{"formula": "Ge dangling bond (backed by three Ge) with added H near the interface of nitrided GeO2 on Ge(001)", "case": "Ge side of interface 2, d = 0.9 Å", "xc": "HSE", "remark": "one site in one model; a lower structure may be missing; not checked against measurements", "binding energy referenced to interstitial hydrogen 7.2 Å inside the germanium (positive when bound, Fermi level at the germanium valence band edge) [eV]": 1.84, "binding energy Eb vs. H_i located 7.2 Å into the Ge (EF at mid-gap of Ge, positive = bound) [eV]": 1.91, "BE vs. interstitial H at depth 7.2 Å in Ge (EF at Ge CB edge, positive = bound) [eV]": 1.27}